DFT results

| Crystal | Symmetry | Theory | Remark | Result |
|---|---|---|---|---|
| tetragonal BaCuSn₃ | I4mm, No. 107 | r²SCAN+rVV10 | - | atomic volume 26.4 Å^3/atom |
| orthorhombic Hf₄O | Cmce, No. 64 | r²SCAN+rVV10 | - | atomic volume 18.1 Å^3/atom |
| orthorhombic NbReSi | Ima2, No. 46 | r2SCAN | - | shear modulus 115 GPa; Young's modulus (Y) 300 GPa |
| tetragonal ordered Sn₀.₅Ge₀.₅O₂ | P4̄2₁m, No. 113 | derived from HSE06, and from the study of self-trapping (r²SCAN, with the carrier's self-interaction removed), with any spin-orbit correction | - | calculated Eg (incl. any SOC shift) − STH level depth 1.72 eV |
| triclinic Pb₇InZr₈O₂₄ | P1, No. 1 | B3LYP | the magnetic order is undecided | total magnetic moment per atom 0.03 μB per atom |
| cubic ordered Hg₀.₇₅Zn₀.₂₅S | P4̄3m, No. 215 | evGW0 | - | calculated band-gap energy 1.02 eV |
| (001) tetragonal BaZrN₂ surface | P4/nmm, No. 129 | LDA | - | E_vac − E_VBM 2.56 eV |
| tetragonal In₂SbTe | P4/mmm, No. 123 | r²SCAN+rVV10 | - | calculated band-gap energy 0.00 eV |